AM05 predicts that hexagonal TlGaSeTe (P-6m2) (remark: doubtful: it includes the strain energy of another functional's geometry) has an E_f of -0.2 eV/atom.